First-principles data

Q: What does r2SCAN+rVV10//rev-vdW-DF2 give for the reaction Ru(EtCp)(dmpd)* → Ru(cyclo[C(CH2CH3)CCHCHCH])(dmpd)* + H* on Ru(10-15) precovered with 5.9 O per nm² (1.69 nm² cell, dmpd: 2,4-dimethylpentadienyl) (remark: the same calculation in rev-vdW-DF2 missed its lab check on clean surfaces' barriers; the layer rearranges into a higher form than its reference, and a lower one may exist; the search may have missed a lower arrangement of the layer)?
A: The Ea from the adsorbed reactant is 1.04 eV and the transition-state level on the energy profile, with the gas-phase reactant as zero is -2.43 eV.

Q: What does r2SCAN on HSE06 geometries give for Ga on Al's site next to interstitial O in alpha-Al2O3 (space group R-3c) (charge +1, spin 1/2, about C1 symmetry, nucleus: Al with 6 O at 1.80 to 2.03 Å, 2.77 Å from the atom with the most spin) (remark: the isotropic part lacks core polarization)?
A: The ²⁷Al isotropic hyperfine coupling constant is 1.05 MHz and the axial part b of the aluminum-27 hyperfine interaction (A∥ = A_iso + 2b) is 1.17 MHz.

Task: estimate the HSE06 ΔSCF on r2SCAN+rVV10 geometries result for a C atom (in C5HF6O2; bonded to H and 2 C) of reacted hexafluoroacetylacetone (enol) (split into C5HF6O2 (on Cu) and H (on O)) on clean Cu2O(111) slab (adsorbate coverage of 0.81 per nm²) (remark: its lab check passed, but had no case like this; another termination may be more stable; the surface is metastable, as it has a lower form; includes a rearrangement of the slab; other products may be lower; less sure, as electrons probably drifted into a level that the hole pulls down).
Answer: C 1s BE (vs. E_vac of the adsorbate-free surface, one-point calibration to experiment) 289.97 eV

Q: What does DD-PBE0 on HSE06 geometries give for the complex formed by an interstitial Na atom and a Mg-for-Si substitution in alpha-quartz silicon dioxide (q = 0, S = 1/2, approximately C1 symmetry)?
A: The net spin magnetization summed over all Mg sites is -0.01 electrons, the net spin magnetization summed over all Na sites is 0.00 electrons, the net spin magnetization summed over all O sites is 1.01 electrons and the net spin magnetization summed over all Si sites is 0.00 electrons.